[GGA-PBEsol] Zr2SiGeO8 (I-4m2): atomic volume = 11.3 Å3/atom
[GGA-PBEsol] AlLa3O (Pm-3m, no. 221), applied [110]–[001] shear of +2.25%: intrinsic resistivity at 300 K = 20.5 micro-ohm cm
[HSE12s] Mn3Pb (P63/mmc): lowest optical phonon frequency at Γ (imaginary shown as negative) = 60.26 cm-1
[GGA-PBEsol] AlCuIr2 (P4mm, no. 99), cell parameters taken from Ag2CuAl: N(E) within ~0.2 eV of EF = 0.899 states/eV per atom, average electron speed at the Fermi level = 3.024 10⁵ m/s, ħω_p (directional average) = 4.552 eV, intraband plasma frequency ωp (E ∥ ab) = 5.233 eV, Drude plasma energy ħω_p along the c axis = 2.720 eV, direction-averaged ρλ = 9.756 10⁻¹⁶ Ω m²
[MS0] GaAl2Sb3 (I-4m2), at 0.5 GPa: atomic volume = 29.2 Å3/atom
[HSE] InZnLa2 (Pmm2, no. 25): enthalpy of formation = -0.47 eV/atom
[TM] ZrMgTeO6 (P312, no. 149), (11-20) plane strained biaxially by +3%: atomic volume = 12.4 Å3/atom
[HSE] Cd2BaS3 (Immm, no. 71): calculated bandgap = 1.83 eV